crystal; system; theory; remark; change in the mean binding-energy difference O 1s less Ga 2p (relative to crystalline β-Ga2O3, mean over 8 quenched samples) [eV]; change in the mean binding-energy difference O 1s less Ga 2p (relative to crystalline β-Ga2O3, lowest of 8 quenched samples) [eV]; change in the mean binding-energy difference O 1s less Ga 2p (relative to crystalline β-Ga2O3, highest of 8 quenched samples) [eV]; scatter (1σ) of the change in the mean binding-energy difference O 1s less Ga 2p (over 8 quenched samples) [eV]; change in the mean binding-energy difference O 1s less In 3d (relative to crystalline In2O3, mean over 8 quenched samples) [eV]; change in the mean binding-energy difference O 1s less In 3d (relative to crystalline In2O3, lowest of 8 quenched samples) [eV]
amorphous indium gallium zinc oxide with an atomic ratio of In:Ga:Zn = 2:3:1; defect-free; HSE06 ΔSCF on r2SCAN geometries; "such values missed their lab check; a learned potential made the glass"; -0.24; -0.36; -0.14; 0.07; 0.17; 0.04